First-principles data

r2SCAN predicts that CsGdBeF$_6$ (space group P2$_1$/m) has a F 2p electron count per atom (filled states) of 5.6 and a VBM-referenced center of mass of the occupied F 2p partial DOS of -1.48 eV.
r2SCAN+rVV10 gives PbCdI4 (space group C2/m) a hole density-of-states effective mass of 1.2 m_0, a VB effective density of states at 300 K of 3.3e+19 cm⁻³ and a splitting of the top two valence bands of 0.51 eV.